Simulation summary

Co8Si3Ge (space group Pm), spins ferromagnetic | PBE | electronic density of states near the Fermi level (within about 0.4 eV) 0.975 states/eV per atom | spin polarization near the Fermi level -5.82 % | maximum local spin moment 0.357 Bohr magnetons
Ta3Al3C5 (space group P63/mmc) | PBEsol | electronic density of states near the Fermi level (within about 0.4 eV) 0.256 states/eV per atom
AuCu2Sn3 (space group P-3m1) | PBEsol | electronic density of states near the Fermi level (within about 0.4 eV) 0.325 states/eV per atom
GeWO5 (space group Pmm2), in the unit cell of SnWO5 | PBE (remark: doubtful) | electronic density of states near the Fermi level (within about 0.4 eV) 0.130 states/eV per atom
zeta-FeZn13, (001) biaxial strain, ε = +1.5% | r²SCAN | electronic density of states near the Fermi level (within about 0.4 eV) 0.282 states/eV per atom
Nb2CN (space group R-3m), -2.25% (0001) biaxial strain, out-of-plane dimension fixed | PBEsol | electronic density of states near the Fermi level (within about 0.4 eV) 0.396 states/eV per atom | avg. in-plane stress (+ = tension) -18.54 GPa
Ba2YCu3O8 (space group P4/mmm), (100) biaxial strain, ε = +0.75% | PBEsol | electronic density of states near the Fermi level (within about 0.4 eV) 0.528 states/eV per atom | energy difference ΔE with respect to the unstrained lattice 0.707 meV atom⁻¹ | avg. in-plane stress (+ = tension) 1.387 GPa
Cr5B3 (space group I4/mcm), -1.2% strain applied along the [001] axis | PBE | electronic density of states near the Fermi level (within about 0.4 eV) 0.780 states/eV per atom | energy difference ΔE with respect to the unstrained lattice 1.773 meV atom⁻¹ | σ (uniaxial, tension positive) -5.313 GPa
AgCu4As3S4 (space group Pm), (001) biaxial strain, ε = +0.75% | PBE | electronic density of states near the Fermi level (within about 0.4 eV) 0.331 states/eV per atom | energy difference ΔE with respect to the unstrained lattice 0.586 meV atom⁻¹ | avg. in-plane stress (+ = tension) 0.640 GPa
La7Ni3 (space group P63mc) | PBE | electronic density of states near the Fermi level (within about 0.4 eV) 1.181 states/eV per atom
HfNb3O8 (space group Immm) | SCAN | electronic density of states near the Fermi level (within about 0.4 eV) 0.427 states/eV per atom
MnNiS2 (space group Fd-3m) | LDA | electronic density of states near the Fermi level (within about 0.4 eV) 0.750 states/eV per atom | spin polarization near the Fermi level -11.37 % | maximum local spin moment 3.064 Bohr magnetons
HfW2N3 (space group P2/m), on the lattice of HfNb2N3 | SCAN | electronic density of states near the Fermi level (within about 0.4 eV) 0.447 states/eV per atom
C14 Be2Fe (space group P63/mmc) | SCAN | electronic density of states near the Fermi level (within about 0.4 eV) 0.267 states/eV per atom | spin polarization near the Fermi level -3.73 % | maximum local spin moment 2.315 Bohr magnetons
ordered NbW0.5Mo0.5Se4 (space group Pmm2) | GFN1-xTB (tight binding) | electronic density of states near the Fermi level (within about 0.4 eV) 0.603 states/eV per atom
Ge2InSbTe5 (space group P-3m1), P-3m1 order with 0% unlike pairs | r2SCAN+rVV10 | electronic density of states near the Fermi level (within about 0.4 eV) 0.196 states/eV per atom
W3VS2Se6 (space group P3m1) | PBE+D3(BJ) | electronic density of states near the Fermi level (within about 0.4 eV) 0.144 states/eV per atom | spin polarization near the Fermi level -16.71 % | maximum local spin moment 0.797 Bohr magnetons
NbMo3S7Se (space group Pm), (001) biaxial strain, ε = +3% | r2SCAN+D3(BJ) | electronic density of states near the Fermi level (within about 0.4 eV) 0.263 states/eV per atom | energy difference ΔE with respect to the unstrained lattice 25.92 meV atom⁻¹ | avg. in-plane stress (+ = tension) 7.341 GPa
Ba (space group P6/mmm) | PBEsol+D3(BJ) | electronic density of states near the Fermi level (within about 0.4 eV) 1.540 states/eV per atom | E − E_bcc 161.1 meV atom⁻¹
Hf2ZrNbO8 (space group P-4m2) | r²SCAN (remark: doubtful) | electronic density of states near the Fermi level (within about 0.4 eV) 0.255 states/eV per atom
LiAlS2 (space group P3m1), on the lattice of LiGaS2 | PBE | electronic density of states near the Fermi level (within about 0.4 eV) 0.296 states/eV per atom
WNbS4 (space group P-3m1) | LDA (remark: doubtful) | electronic density of states near the Fermi level (within about 0.4 eV) 0.350 states/eV per atom
Ti4TaW3C4 (space group Cm), +3% (001) biaxial strain, out-of-plane dimension fixed | r²SCAN | electronic density of states near the Fermi level (within about 0.4 eV) 0.654 states/eV per atom | energy difference ΔE with respect to the unstrained lattice 33.84 meV atom⁻¹ | avg. in-plane stress (+ = tension) 13.23 GPa
Zn3Sb2 (space group P42/nmc) | r²SCAN | electronic density of states near the Fermi level (within about 0.4 eV) 0.100 states/eV per atom